First-principles data

| formula | symmetry | theory | shortest Li–O distance [Å] | shortest Sb–O distance [Å] |
|---|---|---|---|---|
| LiSbO3 | Pnna | r²SCAN | 1.94 | 1.97 |